Simulation summary

r2SCAN gives Ta substituting for Si at the (131) twin boundary in C54 TiSi2 (substituting for Si 2.7 Å from the boundary plane, one solute atom per 0.73 nm², with a the shortest axis and c the longest) (remark: not checked against measurements) a segregation energy from a substitutional site in bulk TiSi2 (negative if bound) of -0.30 eV.